DFT results

At the DFT (r2SCAN) level, an O atom (bonded to 3 In and 1 Ga; 2.36 Å from the defect) at an O vacancy holding two H (charge +2; as one H on metal and a hydroxyl; the missing O was bonded to 2 In and 1 Ga; nearest metals Ga at 1.9 Å, In at 2.2 Å, In at 2.2 Å, In at 3.4 Å and In at 3.7 Å) in a-InGaO (In:Ga = 2:1) (remark: not checked against measurements; a learned potential made the glass; without the cell's charged background, about 0.2 eV higher per unit of positive charge; with the core hole its sign may differ) shows an initial-state O 1s core-level binding energy shift relative to the O average in the defect-free film of 0.31 eV and an O 1s binding energy shift in the initial-state approximation, relative to the same atom without the defect of 0.34 eV.
According to DFT (r2SCAN), an O atom (bonded to 2 In and 2 Ga; 3.70 Å from the defect) at an O vacancy holding one H (charge +1; as H on metal; the missing O was bonded to 2 In and 1 Ga; nearest metals In at 2.0 Å, Ga at 2.0 Å, In at 2.1 Å, Ga at 3.2 Å and Zn at 3.6 Å) in amorphous phase of In-Ga-Zn-O with 2:1:2 cation stoichiometry (remark: not checked against measurements; a learned potential made the glass; includes a lasting rearrangement of the glass; without the cell's charged background, about 0.2 eV higher per unit of positive charge; with the core hole its sign may differ) has an initial-state O 1s core-level binding energy shift relative to the O average in the defect-free film of -0.15 eV and an O 1s binding energy shift in the initial-state approximation, relative to the same atom without the defect of -0.13 eV.
At the DFT (r2SCAN) level, an O atom (bonded to 4 Ga; 2.53 Å from the defect) at an O vacancy (charge +2; the missing O was bonded to 3 Ga; nearest metals Ga at 1.4 Å, Ga at 2.0 Å, Ga at 2.3 Å, Ga at 2.7 Å and Ga at 3.3 Å) in Ga2O3 in the amorphous phase (remark: not checked against measurements; a learned potential made the glass; without the cell's charged background, about 0.2 eV higher per unit of positive charge; with the core hole its sign may differ) shows an initial-state O 1s core-level binding energy shift relative to the O average in the defect-free film of -0.04 eV and an O 1s binding energy shift in the initial-state approximation, relative to the same atom without the defect of 0.07 eV.
At the DFT (r2SCAN) level, an O atom (bonded to 4 Zn; 2.44 Å from the defect) at interstitial H (charge -1; as H on metal; nearest metals Zn at 1.6 Å, Zn at 1.7 Å, Zn at 2.8 Å, Zn at 2.8 Å and Ga at 3.0 Å) in amorphous phase of In-Ga-Zn-O with 2:1:3 cation stoichiometry (remark: not checked against measurements; a learned potential made the glass; usually not the lowest form at this charge; without the cell's charged background, about 0.2 eV higher per unit of positive charge; with the core hole its sign may differ) shows an initial-state O 1s core-level binding energy shift relative to the O average in the defect-free film of 0.01 eV and an O 1s binding energy shift in the initial-state approximation, relative to the same atom without the defect of -0.34 eV.
At the DFT (r2SCAN) level, an O vacancy holding two H (charge 0) in a-InGaO (In:Ga = 1:2) (remark: not checked against measurements; a learned potential made the glass; with the core hole its sign may differ; some sites include a lasting rearrangement of the glass) shows a ΔBE(O 1s) (initial state, with defect minus without for the same atoms, mean over O at r ≤ 4 Å from the defect, 8-site average) of -0.06 eV, an initial-state O 1s core-electron binding energy shift (ΔCEBE) from the same atoms in the defect-free host, averaged over O within 4 Å of the defect, minimum of 8 sites sampled of -0.21 eV, a highest of 8 per-site averages of the initial-state O 1s XPS binding energy shift for oxygen within 4 Å of the defect, with respect to the same atoms in its absence of 0.04 eV and a 1σ spread of the initial-state O 1s core-level shift over 8 defect sites, each averaged over all O within 4 Å of the defect, referenced to the same atoms without the defect of 0.09 eV.
At the DFT (r2SCAN) level, an O atom (neighbours In at 2.05 Å (which has 5 O), In at 2.08 Å (6 O), In at 2.13 Å (6 O)) in amorphous phase of In-Ga-Zn-O with 2:3:1 cation stoichiometry (quenched sample no. 5, free of defects) (remark: not checked against measurements; a learned potential made the glass) shows an initial-state O 1s core-level binding energy shift relative to the O average in the defect-free film of -0.61 eV.
At the DFT (r2SCAN) level, an O atom (bonded to 2 In and 2 Ga; 2.99 Å from the defect) at an O vacancy with one H 3.0 Å away (charge +1; as H on metal; the missing O was bonded to 2 In and 2 Ga; the metals nearest to the vacant site are In at 2.2 Å, Ga at 2.4 Å, Ga at 2.4 Å, In at 2.8 Å and Ga at 3.4 Å) in a-InGaO (In:Ga = 1:1) (remark: not checked against measurements; a learned potential made the glass; without the cell's charged background, about 0.2 eV higher per unit of positive charge; with the core hole its sign may differ) shows an initial-state O 1s core-level binding energy shift relative to the O average in the defect-free film of 0.17 eV and an O 1s binding energy shift in the initial-state approximation, relative to the same atom without the defect of -0.05 eV.
At the DFT (r2SCAN) level, an O atom (of a hydroxyl; neighbours Zn at 1.91 Å (which has 5 O), In at 2.10 Å (5 O); H at 1.005 Å; 1.0 Å from the defect) at interstitial H (charge -1; as a hydroxyl; nearest metals Zn at 2.3 Å, Zn at 2.6 Å, In at 2.7 Å, In at 2.7 Å and In at 3.0 Å) in amorphous In-Zn oxide (In:Zn = 5:1) (remark: not checked against measurements; a learned potential made the glass; it may ionize in a larger cell; metals trap two of the electrons, and in HSE06 such forms are almost never as stable as charge +1; includes a lasting rearrangement of the glass; without the cell's charged background, about 0.2 eV higher per unit of positive charge; with the core hole its sign may differ) shows an initial-state O 1s core-level binding energy shift relative to the O average in the defect-free film of 0.29 eV and an O 1s binding energy shift in the initial-state approximation, relative to the same atom without the defect of -0.04 eV.
According to DFT (r2SCAN), an O atom (bonded to 1 In, 1 Ga and 1 Zn; 3.75 Å from the defect) at an O vacancy (charge +2; the missing O was bonded to 2 In, 1 Ga and 1 Zn; nearest metals Zn at 2.2 Å, Ga at 2.3 Å, In at 2.5 Å, In at 2.5 Å and Ga at 3.2 Å) in amorphous phase of In-Ga-Zn-O with 4:1:1 cation stoichiometry (remark: not checked against measurements; a learned potential made the glass; includes a lasting rearrangement of the glass; without the cell's charged background, about 0.2 eV higher per unit of positive charge; with the core hole its sign may differ) has an initial-state O 1s core-level binding energy shift relative to the O average in the defect-free film of -0.27 eV and an O 1s binding energy shift in the initial-state approximation, relative to the same atom without the defect of -0.08 eV.
At the DFT (r2SCAN) level, an O atom (bonded to 2 Ga and 1 Zn; 3.12 Å from the defect) at an O vacancy with one H 2.8 Å away (charge -1; as H on metal; the missing O was bonded to 2 Ga and 1 Zn; the metals nearest to the vacant site are Ga at 1.5 Å, Ga at 1.5 Å, Zn at 2.6 Å, Ga at 3.5 Å and Zn at 3.5 Å) in a-GaZnO (Ga:Zn = 2:1) (remark: not checked against measurements; a learned potential made the glass; metals trap two of the electrons; without the cell's charged background, about 0.2 eV higher per unit of positive charge; with the core hole its sign may differ) shows an initial-state O 1s core-level binding energy shift relative to the O average in the defect-free film of 0.27 eV and an O 1s binding energy shift in the initial-state approximation, relative to the same atom without the defect of 0.16 eV.
According to DFT (r2SCAN), an O atom (bonded to 3 Ga; 3.27 Å from the defect) at interstitial H (charge -1; as H on metal; nearest metals Zn at 1.7 Å, Ga at 1.7 Å, Ga at 2.6 Å, Ga at 2.6 Å and Ga at 3.3 Å) in a-GaZnO (Ga:Zn = 5:1) (remark: not checked against measurements; a learned potential made the glass; usually not the lowest form at this charge; without the cell's charged background, about 0.2 eV higher per unit of positive charge; with the core hole its sign may differ) has an initial-state O 1s core-level binding energy shift relative to the O average in the defect-free film of 0.35 eV and an O 1s binding energy shift in the initial-state approximation, relative to the same atom without the defect of -0.06 eV.
According to DFT (r2SCAN), an O atom (bonded to 1 In and 2 Ga; 2.75 Å from the defect) at interstitial H (charge -1; as a hydroxyl; nearest metals Ga at 2.3 Å, Zn at 2.4 Å, Zn at 2.5 Å, Zn at 2.6 Å and In at 2.6 Å) in amorphous InGaZnO4 (cooled at 3 K/ps) (remark: not checked against measurements; a learned potential made the glass; it may ionize in a larger cell; metals trap two of the electrons, and in HSE06 such forms are almost never as stable as charge +1; without the cell's charged background, about 0.2 eV higher per unit of positive charge; with the core hole its sign may differ) has an initial-state O 1s core-level binding energy shift relative to the O average in the defect-free film of 0.05 eV and an O 1s binding energy shift in the initial-state approximation, relative to the same atom without the defect of -0.42 eV.
At the DFT (r2SCAN) level, an O atom (bonded to 1 Ga and 2 Zn; 2.70 Å from the defect) at an O vacancy (charge 0; the missing O was bonded to 2 Ga and 1 Zn; nearest metals Ga at 1.5 Å, Ga at 1.7 Å, Zn at 2.0 Å, Zn at 3.5 Å and Ga at 3.6 Å) in amorphous phase of In-Ga-Zn-O with 1:1:2 cation stoichiometry (remark: not checked against measurements; a learned potential made the glass; with the core hole its sign may differ) shows an initial-state O 1s core-level binding energy shift relative to the O average in the defect-free film of -0.58 eV and an O 1s binding energy shift in the initial-state approximation, relative to the same atom without the defect of 0.15 eV.
According to DFT (r2SCAN), an O atom (bonded to 4 Zn; 2.55 Å from the defect) at an O vacancy with one H 2.2 Å away (charge -1; as H on metal; the missing O was bonded to 2 In and 1 Zn; the metals nearest to the vacant site are Zn at 1.7 Å, In at 1.7 Å, In at 1.9 Å, Zn at 3.1 Å and Zn at 3.5 Å) in a-InZnO (In:Zn = 1:1) (remark: not checked against measurements; a learned potential made the glass; it may ionize in a larger cell; metals trap two of the electrons, and in HSE06 such forms are almost never as stable as charge +1; without the cell's charged background, about 0.2 eV higher per unit of positive charge; with the core hole its sign may differ) has an initial-state O 1s core-level binding energy shift relative to the O average in the defect-free film of 0.32 eV and an O 1s binding energy shift in the initial-state approximation, relative to the same atom without the defect of -0.07 eV.
At the DFT (r2SCAN) level, an O atom (neighbours Ga at 1.81 Å (which has 4 O), Ga at 1.85 Å (4 O), In at 2.18 Å (5 O); 3.27 Å from the defect) at an O vacancy holding one H (charge +1; as H on metal; the missing O was bonded to 1 In and 2 Ga; nearest metals Ga at 1.6 Å, In at 2.3 Å, Ga at 2.7 Å, Ga at 2.9 Å and Ga at 3.2 Å) in a-InGaO (In:Ga = 1:5) (remark: not checked against measurements; a learned potential made the glass; includes a lasting rearrangement of the glass; without the cell's charged background, about 0.2 eV higher per unit of positive charge; with the core hole its sign may differ) shows an initial-state O 1s core-level binding energy shift relative to the O average in the defect-free film of -0.29 eV and an O 1s binding energy shift in the initial-state approximation, relative to the same atom without the defect of 1.20 eV.
According to DFT (r2SCAN), an O atom (bonded to 2 Ga and 2 Zn; 3.50 Å from the defect) at an O vacancy holding two H (charge +2; as one H on metal and a hydroxyl; the missing O was bonded to 2 Ga and 1 Zn; nearest metals Ga at 1.7 Å, Ga at 1.9 Å, Zn at 2.3 Å, Zn at 2.7 Å and Ga at 3.4 Å) in amorphous Ga-Zn oxide (Ga:Zn = 1:1) (remark: not checked against measurements; a learned potential made the glass; without the cell's charged background, about 0.2 eV higher per unit of positive charge; with the core hole its sign may differ) has an initial-state O 1s core-level binding energy shift relative to the O average in the defect-free film of -0.41 eV and an O 1s binding energy shift in the initial-state approximation, relative to the same atom without the defect of 0.44 eV.
According to DFT (r2SCAN), an O atom (bonded to 1 Ga and 3 Zn; 3.45 Å from the defect) at an O vacancy holding two H (charge 0; as two H on metals; the missing O was bonded to 4 Zn; nearest metals Zn at 2.0 Å, Zn at 2.1 Å, Zn at 2.4 Å, Zn at 2.8 Å and Zn at 2.9 Å) in a-GaZnO (Ga:Zn = 1:5) (remark: not checked against measurements; a learned potential made the glass; includes a lasting rearrangement of the glass; with the core hole its sign may differ) has an initial-state O 1s core-level binding energy shift relative to the O average in the defect-free film of 0.17 eV and an O 1s binding energy shift in the initial-state approximation, relative to the same atom without the defect of -0.16 eV.
According to DFT (r2SCAN), an O atom (bonded to 3 In; 2.84 Å from the defect) at an O vacancy (charge 0; the missing O was bonded to 4 In; nearest metals In at 1.9 Å, In at 2.3 Å, In at 2.6 Å, In at 2.6 Å and In at 2.8 Å) in amorphous phase of In-Ga-Zn-O with 3:1:1 cation stoichiometry (remark: not checked against measurements; a learned potential made the glass; it may ionize in a larger cell; with the core hole its sign may differ) has an initial-state O 1s core-level binding energy shift relative to the O average in the defect-free film of -0.66 eV and an O 1s binding energy shift in the initial-state approximation, relative to the same atom without the defect of 0.26 eV.
According to DFT (r2SCAN), an O atom (bonded to 4 In; 2.66 Å from the defect) at an O vacancy (charge 0; the missing O was bonded to 4 In; nearest metals In at 2.0 Å, In at 2.2 Å, In at 2.5 Å, In at 2.5 Å and In at 3.4 Å) in In2O3 in the amorphous phase (remark: not checked against measurements; a learned potential made the glass; it may ionize in a larger cell; with the core hole its sign may differ) has an initial-state O 1s core-level binding energy shift relative to the O average in the defect-free film of 0.17 eV and an O 1s binding energy shift in the initial-state approximation, relative to the same atom without the defect of 0.33 eV.